{"formula": "tetragonal Hg4SSeTe2", "sg": "I-4, No. 82", "case": "(100) in-plane biaxial strain of +1.6%", "xc": "DFT (r2SCAN)", "E_strained − E_unstrained [meV atom⁻¹]": 1.744, "mean in-plane stress (negative in compression) [GPa]": 0.566}
{"formula": "monoclinic In2Ga3P4As", "sg": "Cm, No. 8", "case": "uniaxial strain ε = +2% along [100]", "xc": "MACE-MPA-0 (machine-learned potential)", "E_strained − E_unstrained [meV atom⁻¹]": 3.048, "σ (uniaxial, tension positive) [GPa]": 2.060}
{"formula": "BaSnF6", "sg": "Fm-3m", "case": "+1.6% biaxial strain in the (111) plane", "xc": "DFT (r2SCAN)", "E_strained − E_unstrained [meV atom⁻¹]": 0.687, "mean in-plane stress (negative in compression) [GPa]": 0.322}
{"formula": "In4AlP4Sb", "sg": "R3m", "case": "+1% uniaxial strain along [0001]", "xc": "DFT (r2SCAN)", "E_strained − E_unstrained [meV atom⁻¹]": 0.906, "σ (uniaxial, tension positive) [GPa]": 1.116}
{"formula": "tetragonal LiIn5S4Se4", "sg": "P-42m, No. 111", "case": "uniaxial strain ε = +1% along [110]", "xc": "PET-OMAD-S (machine-learned potential)", "E_strained − E_unstrained [meV atom⁻¹]": 0.460, "σ (uniaxial, tension positive) [GPa]": 0.555}
{"formula": "Cr2S3Se", "sg": "P3m1", "case": "+0.5% biaxial strain in the (0001) plane", "xc": "r2SCAN+D3(BJ)", "E_strained − E_unstrained [meV atom⁻¹]": 0.632, "mean in-plane stress (negative in compression) [GPa]": 1.236}
{"formula": "orthorhombic MgAl2O4", "sg": "Cmcm, No. 63", "case": "(001) in-plane biaxial strain of +3.6%", "xc": "DFT (PBEsol)", "E_strained − E_unstrained [meV atom⁻¹]": 28.46, "mean in-plane stress (negative in compression) [GPa]": 13.84}
{"formula": "Ni2Si", "sg": "Pnma", "case": "-1.5% biaxial strain in the (100) plane", "xc": "DFT (PBEsol)", "remark": "doubtful", "E_strained − E_unstrained [meV atom⁻¹]": 4.777}